First-principles data

α-SnSe in Pnma by HSE06 hybrid DFT → computed band gap 1.07 eV [expt.: band gap = 0.9 eV (orthorhombic)]